LaIrFeB₂ (I4̄m2, #119), in the unit cell of ScIrFeB₂ / r2SCAN+rVV10 / D(E) averaged from about 0.2 eV below to about 0.2 eV above E_F: 0.629 states/eV per atom
CsNa₂VSe₄ (I4̄2m, #121) / DFT-PBEsol / hole effective mass m_h* harmonically averaged over directions: 1.048 m_e
Ga₂SiGeO₆ (P31m, #157) / DFT-HSE06 / theoretical energy gap: 4.64 eV
C6H22Br4N2Sn (P-1), at 4 GPa / HSE06+D3(BJ) / theoretical energy gap: 5.37 eV